Calculated properties

HSE06-D3(BJ)//r²SCAN+rVV10 run on α-cristobalite SiO2(101) with 4.9 single silanols per nm², etch step (*O)3ZrF + H2O(g) → (*O)2ZrF(OH)···*OH (H2O adding across the Zr-O back bond; Zr in place of the reacting Si atom), 1.63 nm² cell (remark: not checked against measurements) finished: adsorption energy of the pre-reaction complex (negative if exothermic) = -0.97 eV, E(product) − E(separated reactants) = -0.26 eV, relative energy of the product at the best site found (separated reactants as zero) = -0.65 eV
PBE0-D3(BJ) run on the gas-phase reaction SbH2(NEtMe) → SbH2(NHMe) + C2H4 (remark: not checked against measurements) finished: enthalpy of activation at 298 K (one step) = 251.1 kJ mol⁻¹, Δ‡S (one step, 298 K, 1 bar) = 0 J/(mol K)